Calculated properties

We ran PET-OMat-S (machine-learned potential) on Fe7Ni (C2/m) and found that its G_Hill is 74.88 GPa, its VRH-averaged elastic modulus E is 191.0 GPa, its Poisson's ratio (Hill) is 0.276, its longitudinal sound speed in the polycrystalline material is 5.455 km/s, its polycrystalline shear wave velocity is 3.036 km/s and its Debye temperature (elastic) is 446.1 K. We ran DFT (PBE) on PbCdS2 (R3m) (at 6 GPa) and found that its calculated band-gap energy is 0.8 eV. We ran DFT-LDA on Cs2FeGaS4 (C2) ((001) in-plane biaxial strain of +3%) and found that its largest atomic spin magnetic moment is 3.313 Bohr magnetons, its strain-induced change in total energy is 5.090 meV/atom and its direction-averaged in-plane stress σip (positive for tension) is 1.002 GPa. When NbTiV2Si4 (Pmmm) ((010) in-plane biaxial strain of -2%) is calculated with DFT (PBEsol), the d_max from Nb to its first coordination shell is 2.905 Å and the (010) out-of-plane strain is 2.253 %. When Fe7Co5Ni2 (Cmmm) is calculated with DFT (PBE), the unit cell dimension a is 4.017 Å, the cell length b is 28.10 Å, the lattice parameter c is 2.862 Å, the volumetric mass density is 8.256 g/cc, the average nearest-neighbour interatomic distance is 2.457 Å and the minimum first-shell distance around Ni is 2.453 Å. We ran DFT-LDA on KBiZr2O6 (I-42m) (at 4.5 GPa) and found that its calculated lowest direct band-gap energy E_dir is 2.569 eV. When HfSnO4 (P-3m1) (+2% biaxial strain in the (0001) plane) is calculated with HSE06@PBE, the calculated band-gap energy is 3.2 eV. When Zn2Ga2C3 (R3m) (lattice fixed to that of Zn2Sn2C3) is calculated with optB88-vdW, the DOS within ~0.2 eV of EF is 0.591 states/eV per atom. We ran PBE0@PBE on LaBrCl2 (Pm) and found that its calculated lowest direct band-gap energy E_dir is 6.876 eV. We ran DFT (PBE) on B12PbSn (P4/mmm) (at p = 3 GPa) (remark: doubtful) and found that its direction-averaged hole mass mh (harmonic mean) is 0.408 mₑ. When Ge2VO4 (P42/mbc) is calculated with PBE+U, the largest atomic spin magnetic moment is 1.080 Bohr magnetons. We ran rSCAN on In2GaAlSe6 (P-6m2) (remark: doubtful: it includes the strain energy of another functional's geometry) and found that its E_form is -0.6 eV atom⁻¹.